First-principles data

Q: What does HSE06 hybrid DFT give for AgVI3 (Pnma, no. 62)?
A: The calculated electronic band gap is 2.95 eV.

Q: What does GW (G0W0 from HSE06) give for MgZn4Te5 (P3m1, no. 156)?
A: The calculated electronic band gap is 2.77 eV.

Q: What does HSE06 hybrid DFT give for silver aluminium sulfide (P3m1, no. 156)?
A: The calculated electronic band gap is 2.85 eV.
Experimentally, AgAlS2 (chalcopyrite, I-42d) has a band gap of 3.13 eV.

Q: What does HSE06 hybrid DFT give for AgZnGaTe3 (C2221, no. 20)?
A: The calculated electronic band gap is 1.39 eV.

Q: What does evGW0 give for tetragonal perovskite sodium tantalate?
A: The calculated electronic band gap is 4.42 eV.
As measured, NaTaO3 (orthorhombic, Pnma) has a band gap of 4.1 eV (direct).

Task: estimate the r2SCAN+rVV10 result for YIn2Sn (P4/mmm).
Answer: calculated electronic band gap 0.00 eV

Task: estimate the r2SCAN meta-GGA result for CaPd2Si2 (I4/mmm, no. 139).
Answer: calculated electronic band gap 0.00 eV

Q: What does HSE06 hybrid DFT give for BaMg2S3 (Cmcm, no. 63)?
A: The calculated electronic band gap is 3.78 eV.